First-principles data

Crystal	Symmetry	System	Theory	Remark	Result
Be2SSe	I-42d	-3% biaxial strain in the (100) plane	PBEsol+D3(BJ)	-	mean atomic volume 14.5 Å3/atom
Mg2MnPN4	Fmm2	-	GGA-PBEsol	-	aggregate shear-wave velocity VS 4.652 km/s; θD from elastic constants 695.1 K
SO3	Ama2	-	r2SCAN+D3(BJ)	-	effective mass of electrons 0.73 m_e
C12H6Se6	C2/c	-	optB86b-vdW	-	effective mass of electrons 2.26 m_e
CoPSe	P21/c	+2.4% biaxial strain in the (100) plane	HSEsol	-	theoretical lowest direct band-gap energy E_dir 1.376 eV
Ag6GeSO8	I41/amd	+4.5% shear strain between [100] and [001]	SCAN+rVV10	-	strain energy per atom 2.509 meV per atom; shear stress 1.377 GPa
MgTaAu6	P4/mmm	-	r²SCAN	-	mean atomic volume 17.6 Å3/atom
CaSnC2O6	R-3	+3% biaxial strain in the (0001) plane, other dimensions held	HSE	-	mean NN distance 1.535 angstrom; shortest center-to-vertex distance in the O coordination polyhedron 1.291 angstrom; longest O bond length in the first coordination shell 1.291 angstrom
InGaAl5Sb7 (indium gallium aluminum antimonide)	R3m	-	GGA-PBEsol	-	elastic modulus C33 99.83 GPa; elastic modulus C44 24.53 GPa; Poisson's ratio from the Hill-averaged bulk and shear moduli 0.271; empirical-model Hv 4.206 GPa; aggregate compressional wave velocity VP 4.365 km/s; aggregate shear-wave velocity VS 2.445 km/s
CuMn2O4 (copper manganese oxide)	Fd-3m	spins parallel	AM05	-	density of states within about 0.4 eV of the Fermi energy 0.420 states/eV per atom; spin polarization near the Fermi level -81.70 %; largest on-site spin moment 2.265 Bohr magnetons
ScIn3S6	R32	R32 order with 38% unlike pairs	r²SCAN	-	energy per atom referenced to the R3 atomic arrangement -0.465 meV per atom
RaMoF6 (radium molybdenum fluoride)	R-3m	-2% biaxial strain in the (11-20) plane	r2SCANh	-	largest on-site spin moment 1.712 Bohr magnetons
Ca4CdSn2	R-3m	at 2 GPa	r²SCAN	-	mean atomic volume 29.9 Å3/atom
YHCl2	P63/mmc	-0.5% uniaxial strain along [1-100]	DFT-LDA	-	effective mass of electrons 0.71 m_e
Sr4Ru2CoNiSi4	P1	-	r²SCAN	doubtful: a label or description may not fit the structure that was computed	unit-cell parameter c 9.731 angstrom
BeMg3TeS3	Amm2	-	PET-OMAD-S+D3(BJ) (machine-learned potential)	-	lowest ω_opt(Γ) (< 0 if imaginary) 64.23 cm⁻¹
TiS2 (titanium sulfide)	-	sheet, +3% biaxial strain in its plane	SevenNet-l3i5 (machine-learned potential)	-	strain energy per atom 15.94 meV per atom; mean in-plane stress (σxx + σyy)/2 (negative in compression) 2.368 N/m
CsRbMnCl4Br2	I-4m2	-	r²SCAN	-	effective mass of electrons 0.82 m_e
PbLaN (lead lanthanum nitride)	P4/nmm	-	SG4	-	mean atomic volume 24.8 Å3/atom
CaCoRuGe2 (calcium cobalt ruthenium germanide)	I-4m2	+1.6% uniaxial strain along [001]	r²SCAN	-	average transverse strain -0.421 %
gray As	R-3m	+1% uniaxial strain along [1-100]	rVV10	-	lowest ω_opt(Γ) (< 0 if imaginary) 173.0 cm⁻¹
Mn2Au3 intermetallic	I4/mmm	+2% biaxial strain in the (001) plane	DFT-LDA	-	net magnetization 1.56 μ_B/atom
CdZnS2 (cadmium zinc sulfide)	P3m1	-	GGA-PBEsol	-	effective mass of electrons 0.14 m_e
Mn3CuAl4 intermetallic	Pmmm	+2.4% biaxial strain in the (001) plane	BLYP	-	net magnetization 0.67 μ_B/atom